Simulation summary

| compound | case | theory | remark | result |
|---|---|---|---|---|
| CH₃CH₂OH(ads) → CH₃CH₂O(ads) + H(ads) on Ir(111) at a CO precoverage of 7.8 nm⁻² | in-plane cell area 1.03 nm² | RPBE//rev-vdW-DF2 | the layer rearranges into a higher form than its reference, and a lower one may exist | Ea,rev (from separately adsorbed products) 0.50 eV; ΔETS relative to the clean surface (gas-phase reference for both) 0.82 eV |
| dissociation of adsorbed Si₃H₈ into adsorbed SiH₃SiHSiH₃ and H on PF₃-precovered Ni/Si-terminated NiSi(111) (2.6 PF₃/nm²) | in-plane cell area 1.16 nm² | RPBE//rev-vdW-DF2 | - | Ea,rev (from separately adsorbed products) 1.60 eV |